Computed values

crystal; system; theory; remark; activation energy from the adsorbed state [eV]
clean ruthenium (0001) surface; "reaction RuO4 → RuO4* (between the inhibitors) at a full inhibitor layer of ethanethiol (bound by EtSH → C2H5S* + ½ H2; 6.3 per nm²), 1.57 nm² of surface per supercell"; optB88-vdW//r2SCAN+rVV10; "not checked against measurements; the adsorbed precursor is ionized, so this holds only at about one per cell; the inhibitors move aside, over an unknown barrier; the top may be a constrained point on the way into the layer"; 0.81